{"formula": "YAuGa6", "sg": "No. 123", "xc": "AM05", "D(E) averaged from about 0.4 eV below to about 0.4 eV above EF [states/eV per atom]": 0.255}